Formula	Symmetry	Method	Remark	Density of states within about 0.2 eV of the Fermi level [states/eV per atom]
tetragonal AlGa6La	P4/mmm	OFR2	doubtful	0.375